Calculated properties

vapor-phase elimination of atomic S from WSF4 to give WF4; CCSD(T)//ωB97X-D3(BJ) (remark: not checked against measurements); bond dissociation energy D_0 4.85 eV